- monoclinic (P21/c) ZrO2 with Ge on 12.5% of the cation sites, with the dopants filling adjacent cation planes in turn, normal to the polar phase's a axis, stress-free, Zr28Ge4O64 cell: HSE06 on r2SCAN+rVV10 geometries (remark: not checked against measurements) calculated bandgap energy (counting any defect levels) 4.72 eV
- dissociative (e,2e) reaction of gas-phase SeF2 leading to neutral SeF and the F⁺ ion: B2GP-PLYP-D3(BJ)//ωB97X-D3(BJ) (remark: not checked against measurements) thermodynamic threshold (T = 0 K) 20.84 eV
- bulk solid phase of ZnCl2 [Pna21], etch reaction ZnCl2(s) + HNMe2(g) → ZnCl(NMe2)(g) + HCl(g): r2SCAN+rVV10 ΔE_overall per atom removed 2.88 eV
- gaseous Nb(NtBu)(OH), name: (tert-butylimido)(hydroxo)niobium: ωB97X-D3(BJ) (remark: a ground state's spin is unsure) Hirshfeld charge of the niobium atom 0.54 e, sum of Hirshfeld atomic charges over the N-t-Bu ligand -0.30 e, hydroxo ligand Hirshfeld charge q(OH) -0.24 e, spin population (Hirshfeld) of the niobium atom 1.96, tert-butylimido Hirshfeld spin population 0.00, integrated spin density on the OH ligand (Hirshfeld partitioning) 0.04